Calculated properties

CaScCu2Ga2 [P-3m1], (11-20) surface, 6.4 Å film
functional: TASK
density of states N(E) averaged over approximately E_F ± 0.2 eV: 0.556 states/eV per atom

Mg₄Pt₅Al [P4/mmm, no. 123], indium incorporated on the aluminum sublattice (In(Al)), 1 in 4
functional: BEEF-vdW
density of states N(E) averaged over approximately E_F ± 0.4 eV: 0.251 states/eV per atom

ZrCuGe (001) [Pnma, no. 62], 11.0 Å film
functional: PET-OMat-S (machine-learned potential)
E_surf: 1.79 J/m^2

Ga4Al6P5Sb5 [P1], neutral Sb vacancy (site 3 of 5), 40-atom cell
functional: HSE06 hybrid DFT
calculated HOMO-LUMO gap: 0.000 eV
maximum site-projected spin moment: 0.081 Bohr magnetons

neptunium monotelluride (110) [Fm-3m, no. 225], 6.5 Å film
functional: DFT (PBEsol)
⟨d_NN⟩: 3.010 Å
geometric slab thickness excluding atomic radii: 4.597 Å
minimum atomic pair distance r_min: 2.961 Å

TiCoAl (100) [I4mm, no. 107], 4.2 Å film
functional: DFT (PBEsol)
total magnetic moment per atom: 0.50 μB/atom

LaFeSi3 [I4mm], (100) surface, 8.3 Å film
functional: HISS
calculated energy band gap: 0.00 eV

Ag₂InNiF₈ [P2/m, no. 10], neutral fluorine-site vacancy (V(F)) (next to 1 In), 24-atom cell
functional: PBEsol+DMFT
long-time d-shell moment in the paramagnet (maximum over sites): 1.924 Bohr magnetons
largest unscreened (instantaneous) d-shell local moment: 1.944 Bohr magnetons

MgCd2Se3 [C2/m], Sb substituting for Se (next to 5 Cd and 1 Mg), 1 in 18
functional: r2SCAN meta-GGA
lattice constant a: 13.29 Å
lattice parameter b: 3.973 Å
unit-cell edge length c: 11.32 Å
⟨d_NN⟩ (dopant site, 6-fold coordination): 2.913 Å
change in average atomic volume: 1.494 %

KV3O8 [P21/m], Ba substituting for K, 1 in 4
functional: DFT (PBEsol)
remark: doubtful: the moment doesn't fit the electron count, so bands are partly filled on this k-mesh
net spin magnetisation per cell: 0.791 Bohr magnetons
maximum site-projected spin moment: 0.147 Bohr magnetons

Zr₂Ni₂Si₃ [P2₁/m, no. 11], hafnium incorporated on the zirconium sublattice (Hf(Zr)) (9-fold site), 1 in 8
functional: HSE06 hybrid DFT
density of states N(E) averaged over approximately E_F ± 0.4 eV: 0.298 states/eV per atom

Mg₅Rh₄Ga₂ (001) [P-1, no. 2], 7.5 Å film
functional: r2SCAN meta-GGA
calculated energy band gap: 0.00 eV

CrPdAs (001) [Pnma, no. 62], 7.5 Å film
functional: r2SCAN meta-GGA
density of states N(E) averaged over approximately E_F ± 0.2 eV: 0.521 states/eV per atom
degree of spin polarisation around E_F: 28.42 %
maximum site-projected spin moment: 3.594 Bohr magnetons

ZrCu₃ [C2/m, no. 12], neutral antisite copper on the zirconium sublattice (Cu(Zr)) (20-fold site), 36-atom cell
functional: HSE06 hybrid DFT
density of states N(E) averaged over approximately E_F ± 0.4 eV: 0.605 states/eV per atom

CsRbO [R3m, no. 160]
functional: DFT-LDA
remark: doubtful: it relaxed to a cell whose proportions differ from the given one's by over 8%
elastic stiffness c44: 6.47 GPa
Poisson's ratio ν_H in the Hill approximation: 0.307

Nb₆Mo₅Ge (001) [Immm, no. 71], 6.8 Å film
functional: DFT (PBEsol)
E_surf: 3.03 J/m^2

Ta₈Mo [I4/mmm, no. 139], neutral nitrogen interstitial (Nᵢ), 27-atom cell, from the pure elements
functional: HSE06 hybrid DFT
remark: doubtful: it includes the strain energy of another functional's geometry
defect formation energy: -3.07 eV

Al₃N₂As [P3m1, no. 156], neutral nitrogen-site vacancy (V(N)) (site 1 of 4), 48-atom cell, from the pure elements
functional: r2SCAN meta-GGA
defect formation energy: 3.77 eV

CrAu₈ [I4/mmm, no. 139]
functional: PET-OMat-S (machine-learned potential)
remark: without LO-TO splitting
highest optical phonon frequency at Γ: 169 cm^-1

Zr2PtSi2Ge [Pmn21]
functional: HSEsol
calculated energy band gap: 0.00 eV

ordered Ga₀.₇₅Al₀.₂₅P₀.₈₇₅Sb₀.₁₂₅ [P1, no. 1], neutral antisite gallium on the phosphorus sublattice (Ga(P)) (site 7 of 7), 32-atom cell, from the pure elements
functional: revTPSS
remark: doubtful: it includes the strain energy of another functional's geometry
defect formation energy: 2.42 eV

Mg₂PbF₆ [P-31m, no. 162]
functional: r2SCAN meta-GGA
V/N: 13.8 Å³/atom

WCr (001) [Imma, no. 74], 8.5 Å film
functional: r2SCAN meta-GGA
density of states N(E) averaged over approximately E_F ± 0.2 eV: 0.864 states/eV per atom

MgLa₃Al₂ [P4/mmm, no. 123], zinc incorporated on the aluminum sublattice (Zn(Al)), 1 in 8
functional: DFT-LDA
remark: doubtful: it includes the strain energy of another functional's geometry
substitution energy: 0.08 eV